First-principles data

Formula & Space group & Case & Method & Remark & Nuclear quadrupole coupling constant (NQCC) of gallium-69 [MHz] & Asymmetry of the EFG tensor \\
\hline
wurtzite GaN & P63mc & Ge on N's site, charge +2, spin 3/2, about C3v symmetry, nucleus: Ga with 4 N at 1.92 to 1.96 Å, 5.0 Å from the atom with the most spin, mean of 6 alike & HSE & the sign means little, as η is near 1 & -11.4 & 0.94 \\